Task: estimate the rVV10 result for a two-dimensional crystal of orthorhombic PbSnS2 (Amm2) (3 monolayers) (remark: doubtful).
Answer: ionization potential 3.3 eV

Q: What does LDA give for the (11-20) surface of SnGe4SeTe4 (R3m) (6.3 Å film)?
A: The ionization potential is 5.2 eV.

Task: estimate the LDA result for the (001) surface plane of orthorhombic ordered Sn0.5Ge0.5 (Pmma) (H-capped slab of thickness 12.3 Å).
Answer: ionization potential 4.6 eV

Task: estimate the PBE+D3(BJ) result for the (10-10) surface plane of wurtzite AlN (P63mc) (d_slab = 5.4 Å).
Answer: ionization potential 5.8 eV
Experimentally, AlN (P63mc) has an ionisation energy of 9.5 eV (air-exposed epitaxial film, unchanged after sputter and anneal, synchrotron ARUPS).